First-principles data

crystal, space group, system, method, remark, electronic density of states near the Fermi level (within about 0.2 eV) [states/eV per atom]
AuAlSn2O6, Pmm2, at 5 GPa, DFT (PBEsol), doubtful, 0.189